Crystal & Case & Functional & Remark & Initial-state Zn 1s core-level binding energy shift relative to the Zn average in the defect-free film [eV] & Initial-state Zn 1s core-level binding energy shift relative to the same atom in the defect-free structure [eV] \\
\hline
amorphous oxide with a metal composition of In:Ga:Zn = 5:1:6 & Zn atom (bonded to 4 O and 1 H; to 4 O without the defect; 1.71 Å from the defect) at interstitial H (charge -1; as H on metal; nearest metals Zn at 1.6 Å, Zn at 1.7 Å, In at 2.7 Å, In at 3.4 Å and Ga at 3.6 Å) & r2SCAN meta-GGA & not checked against measurements; a learned potential made the glass; usually not the lowest form at this charge; includes a lasting rearrangement of the glass; without the cell's charged background, about 0.2 eV higher per unit of positive charge; with the core hole its sign may differ & -0.03 & -0.17 \\
amorphous oxide with a metal composition of In:Ga:Zn = 1:1:2 & Zn atom (bonded to 4 O; 3.35 Å from the defect) at an O vacancy holding one H (charge +1; as H on metal; the missing O was bonded to 1 In and 2 Zn; nearest metals Zn at 1.8 Å, Zn at 1.9 Å, In at 2.8 Å, Zn at 2.8 Å and Zn at 3.3 Å) & r2SCAN meta-GGA & not checked against measurements; a learned potential made the glass; without the cell's charged background, about 0.2 eV higher per unit of positive charge; with the core hole its sign may differ & 0.16 & 0.20 \\